## BaGeV2O8 in C2/m, #12
r²SCAN results
static permittivity: 10.5

## MgSb2Te4 in R-3m, #166
r²SCAN and r²SCAN+rVV10 results
static permittivity: 72.2

## Sr6Bi2O11 in P1, #1
r²SCAN results
static permittivity: 12.9

## In2GeTe4 in I-4, #82
r²SCAN and r²SCAN+rVV10 results
static permittivity: 20.5

## Ge3As2P in C2/m, #12
r²SCAN and r²SCAN+rVV10 results
static permittivity: 13.2

## Er2Co(SO4)2(TeO3)2 in P-1, #2
r²SCAN+U and HSE06 results
static permittivity: 8.6

## MgHgSe2 in P3m1
r²SCAN and r²SCAN+rVV10 results
static permittivity: 12.4

## Ga2MoO6 in P42/mnm, #136
r²SCAN results
static permittivity: 48.5

## Sm4N2S3 in C2/m
r²SCAN results
static permittivity: 15.3

## silver thioarsenate in Pmn21, #31
r²SCAN results
static permittivity: 10.1

## Ag2NiFeF7 in Imma, #74
r²SCAN+U and HSE06 results
static permittivity: 8.2

## CaHfV2O8 in I-4m2, #119
r²SCAN results
static permittivity: 14.7

## BaAgP in P63/mmc, #194
r²SCAN and r²SCAN+rVV10 results
static permittivity: 21.0

## half-Heusler ZrNiGe in F-43m, #216
r²SCAN results
static permittivity: 23.3

## BaAg2SiTeSe3 in P1, #1
r²SCAN and r²SCAN+rVV10 results
static permittivity: 13.1

## Mn2Ga2S5 in P-3m1, #164
r²SCAN+rVV10 and PBEsol+U results
static permittivity: 11.9

## ordered MgSe0.5S0.5 in R-3m, #166
r²SCAN results
static permittivity: 16.0

## Ag2SiP2 in I-42d, #122
r²SCAN results
static permittivity: 14.2

## CaCo2F6 in P-31m, #162
r²SCAN+U and HSE06 results
static permittivity: 6.2

## RhAsTe in P213, #198
r²SCAN results
static permittivity: 26.8

## HfVO4 in C2/m
r²SCAN+U and HSE06 results
static permittivity: 14.1

## Ba6Y2PtRu3O18 in P3m1, #156
r²SCAN and HSE06 results
static permittivity: 24.3

## AgNiCrF6 in P-31c, #163
r²SCAN+U and HSE06 results
static permittivity: 5.2

## LaAgOTe in P4/nmm, #129
r²SCAN results
static permittivity: 19.6